DFT results

According to r2SCAN+rVV10, C10H8N2S2 in C2221 has a mean Bader charge (C) of 0.18 e, a mean Bader charge (H) of 0.08 e, a mean Bader charge (N) of -1.29 e and a mean Bader charge (S) of 0.07 e.
According to r²SCAN, Li₂Mg₂IrAuIn₂ in P-4m2 has a mean Bader charge (Li) of 0.85 e, a mean Bader charge (Mg) of 1.54 e, a mean Bader charge (Ir) of -2.58 e, a mean Bader charge (Au) of -2.02 e and a mean Bader charge (In) of -0.09 e.
According to r²SCAN, AgPdO₂ in Pmmm has a mean Bader charge (Ag) of 0.86 e, a mean Bader charge (Pd) of 0.95 e and a mean Bader charge (O) of -0.90 e.
According to r²SCAN, Mg₇Ga₅ in C2/m has a mean Bader charge (Mg) of 1.18 e and a mean Bader charge (Ga) of -1.65 e.
At the r²SCAN level, TiW3P4 in Pm shows a mean Bader charge (Ti) of 1.45 e, a mean Bader charge (W) of 0.89 e and a mean Bader charge (P) of -1.03 e.
At the r²SCAN level, LaAu₂As₂ in I4/mmm shows a mean Bader charge (La) of 1.63 e, a mean Bader charge (Au) of -0.29 e and a mean Bader charge (As) of -0.52 e.
According to r²SCAN, Fe₂Pd₅Au₅ in C2/m has a mean Bader charge (Fe) of 0.93 e, a mean Bader charge (Pd) of -0.09 e and a mean Bader charge (Au) of -0.28 e.
At the r2SCAN+rVV10 level, SrAl2Se2S2 in Cccm shows a mean Bader charge (Sr) of 1.58 e, a mean Bader charge (Al) of 2.29 e, a mean Bader charge (Se) of -1.51 e and a mean Bader charge (S) of -1.58 e.
According to r2SCAN+U, TlU(PO4)2 in P-3m1 has a mean Bader charge (Tl) of 0.89 e, a mean Bader charge (U) of 3.05 e, a mean Bader charge (P) of 3.87 e and a mean Bader charge (O) of -1.46 e.
According to r2SCAN+rVV10, RbCmTe₄ in P4/nbm has a mean Bader charge (Rb) of 0.79 e, a mean Bader charge (Cm) of 1.61 e and a mean Bader charge (Te) of -0.60 e.
According to r²SCAN, La₅Ru₃Ga₂ in I2₁3 has a mean Bader charge (La) of 1.10 e, a mean Bader charge (Ru) of -1.53 e and a mean Bader charge (Ga) of -0.47 e.
According to r²SCAN, CsNaGa₂H₈ in R-3 has a mean Bader charge (Cs) of 0.85 e, a mean Bader charge (Na) of 0.88 e, a mean Bader charge (Ga) of 1.07 e and a mean Bader charge (H) of -0.48 e.
At the r2SCAN+rVV10 level, C₁₁H₉F₂NO₃ in P2₁ shows a mean Bader charge (C) of 0.46 e, a mean Bader charge (H) of 0.15 e, a mean Bader charge (O) of -1.25 e, a mean Bader charge (N) of -1.31 e and a mean Bader charge (F) of -0.68 e.
According to r²SCAN, U₂Co₃Al₉ in Cmcm has a mean Bader charge (U) of 0.93 e, a mean Bader charge (Co) of -3.13 e and a mean Bader charge (Al) of 0.84 e.
According to r2SCAN+rVV10, NaTl₂U₃Se₈ in R3m has a mean Bader charge (Na) of 0.87 e, a mean Bader charge (Tl) of 0.57 e, a mean Bader charge (U) of 1.99 e and a mean Bader charge (Se) of -1.00 e.
At the r²SCAN level, ScZrFeCu in F-43m shows a mean Bader charge (Sc) of 1.44 e, a mean Bader charge (Zr) of 1.20 e, a mean Bader charge (Fe) of -1.36 e and a mean Bader charge (Cu) of -1.27 e.
According to r2SCAN+rVV10, C₁₁H₁₂O₅ in Cc has a mean Bader charge (C) of 0.45 e, a mean Bader charge (H) of 0.08 e and a mean Bader charge (O) of -1.17 e.
According to r2SCAN+rVV10, C₂₈H₁₆Cd₂N₄O₈ in P-1 has a mean Bader charge (N) of -1.34 e, a mean Bader charge (H) of 0.10 e, a mean Bader charge (Cd) of 1.37 e, a mean Bader charge (C) of 0.40 e and a mean Bader charge (O) of -1.25 e.
According to r2SCAN+U, CaLaMnMoO6 in Pc has a mean Bader charge (Ca) of 1.61 e, a mean Bader charge (La) of 2.15 e, a mean Bader charge (Mn) of 1.56 e, a mean Bader charge (Mo) of 2.60 e and a mean Bader charge (O) of -1.32 e.
At the r2SCAN+rVV10 level, C8H7ClO2S in P21/c shows a mean Bader charge (C) of 0.18 e, a mean Bader charge (H) of 0.17 e, a mean Bader charge (O) of -1.24 e, a mean Bader charge (S) of 0.13 e and a mean Bader charge (Cl) of -0.25 e.
According to r²SCAN, YAu₄ZnAl₂ in R-3m has a mean Bader charge (Y) of 1.84 e, a mean Bader charge (Au) of -1.45 e, a mean Bader charge (Zn) of 0.60 e and a mean Bader charge (Al) of 1.68 e.
According to r²SCAN, Ce₃Rh₂Ge₂ in Pbcm has a mean Bader charge (Ce) of 1.30 e, a mean Bader charge (Rh) of -1.03 e and a mean Bader charge (Ge) of -0.92 e.
At the r²SCAN level, MnAsSe in P2₁/c shows a mean Bader charge (Mn) of 1.05 e, a mean Bader charge (As) of -0.34 e and a mean Bader charge (Se) of -0.71 e.
At the r²SCAN level, BaAg2In2 in I4/mmm shows a mean Bader charge (Ba) of 1.30 e, a mean Bader charge (Ag) of -0.54 e and a mean Bader charge (In) of -0.11 e.